DFT results

We ran r²SCAN+rVV10 on PdSnSe<sub>4</sub> in No. 12 (started as C2/m) and found that its heat of formation is -0.4 eV per atom.
When ordered Hg<sub>0.5</sub>Cd<sub>0.5</sub>S<sub>0.5</sub>Se<sub>0.5</sub> in No. 156 is calculated with PBEsol, the heat of formation is -0.4 eV per atom.
When Nb<sub>6</sub>FeBi<sub>2</sub> in No. 189 is calculated with r²SCAN+rVV10, the heat of formation is 0.1 eV per atom.
When Mg2Cd2S2TeSe in Pm is calculated with SCAN (remark: doubtful: it includes the strain energy of another functional's geometry), the heat of formation is -1.1 eV per atom.
We ran HSE06 on Mo5Ru3Ni2 in Cm and found that its heat of formation is 0.2 eV per atom.
When HfSn<sub>2</sub>PtS<sub>8</sub> in No. 10 is calculated with r²SCAN+D3(BJ), the heat of formation is -0.8 eV per atom.
We ran r2SCAN on Hf<sub>3</sub>Mn<sub>2</sub>Pd in No. 123 and found that its heat of formation is -0.3 eV per atom.
When SrIrRhO<sub>6</sub> in No. 162 is calculated with r2SCAN, the heat of formation is -1.4 eV per atom.
We ran HSE06 on BaPb<sub>2</sub> in No. 191 (remark: doubtful: it includes the strain energy of another functional's geometry) and found that its heat of formation is -0.5 eV per atom.
When TaMnC in No. 189 is calculated with LDA (remark: doubtful: it includes the strain energy of another functional's geometry), the heat of formation is -0.3 eV per atom.
When Sc<sub>3</sub>Pd<sub>2</sub>Ag in No. 123 is calculated with mBEEF, the heat of formation is -0.8 eV per atom.
When NaHg<sub>2</sub>GaS<sub>4</sub> in No. 1 is calculated with BEEF-vdW (remark: doubtful: it includes the strain energy of another functional's geometry), the heat of formation is -0.5 eV per atom.
We ran BEEF-vdW on CoGa<sub>2</sub> in No. 70 (remark: doubtful: it includes the strain energy of another functional's geometry) and found that its heat of formation is -0.2 eV per atom.
We ran r2SCAN on ordered Cd<sub>0.8</sub>Hg<sub>0.2</sub>S in No. 166 and found that its heat of formation is -0.6 eV per atom.
We ran PET-OMat-S (machine-learned potential) on ZrPt<sub>2</sub>S<sub>2</sub>Se<sub>4</sub> in No. 156 (remark: doubtful: it includes the strain energy of another functional's geometry) and found that its heat of formation is -0.7 eV per atom.
We ran LDA on Zr3N in P6322 (remark: doubtful: it includes the strain energy of another functional's geometry) and found that its heat of formation is -1.1 eV per atom.
When ZrPt2In in P42/mmc is calculated with HSE06 (remark: doubtful: it includes the strain energy of another functional's geometry), the heat of formation is -0.9 eV per atom.
We ran PBEsol on ordered In<sub>0.5</sub>Ga<sub>0.5</sub>As in No. 156 and found that its heat of formation is -0.2 eV per atom.
We ran r2SCAN on MnWSe<sub>4</sub> in No. 13 (remark: doubtful: it includes the strain energy of another functional's geometry) and found that its heat of formation is -0.3 eV per atom.
When Ca<sub>2</sub>PdZn<sub>2</sub> in No. 71 is calculated with MS-B86bl (remark: doubtful: it includes the strain energy of another functional's geometry), the heat of formation is -0.4 eV per atom.
When Ba<sub>6</sub>CaAu in No. 139 is calculated with HSE06, the heat of formation is 0.0 eV per atom.
When KYCoCl<sub>6</sub> in No. 149 is calculated with BEEF-vdW, the heat of formation is -1.8 eV per atom.
When Sb4As2SeS2 in P-1 (P-1 order) is calculated with r2SCAN (remark: doubtful: it includes the strain energy of another functional's geometry), the heat of formation is -0.1 eV per atom.
We ran HSE06 on Fe5Ni4Si3 in Imm2 (Imm2 order with 83% unlike pairs) (remark: doubtful: it includes the strain energy of another functional's geometry) and found that its heat of formation is -0.1 eV per atom.